Computed values

Calculations on an N vacancy in a stack of monoclinic HfO2(010) between TiN(001) electrodes with 7.5 more O per nm² (4.4 Å inside the electrode from interface 1, at a site bonded to 6 Ti, 9.4×10¹³ per cm²) with DFT (PBEsol) (remark: one site in one model; only its sign was checked against measurements) yield a ΔΦ_B,n (> 0 when the effective work function increases) of -0.01 eV.